Simulation summary

Crystal & Space group & System & Theory & Remark & E$_{form}$ [eV] \\
\hline
Hf$_2$Pt$_9$Ga & P4/mmm & neutral point defect Pt$_{Hf}$, 24-atom cell, chemical potentials of the pure elements & N12 & doubtful: it includes the strain energy of another functional's geometry & 4.97 \\
Hf$_3$Ta$_3$NbC$_7$ & P1 & neutral point defect Nb$_{Hf}$ (site 1 of 3), 28-atom cell, chemical potentials of the pure elements & DFT (LDA) & doubtful: it includes the strain energy of another functional's geometry & 1.16 \\
Zr$_4$RhCu$_3$ & R$\bar{3}$m & neutral point defect Cu$_{Zr}$ (8-fold site), 32-atom cell, chemical potentials of the pure elements & DFT-r2SCAN & - & 0.86 \\
In$_3$Al$_3$P$_2$Sb$_4$ & P1 & neutral point defect V$_{P}$ (next to 2 Al and 2 In), 24-atom cell, chemical potentials of the pure elements & DFT-PBEsol & doubtful & 2.03 \\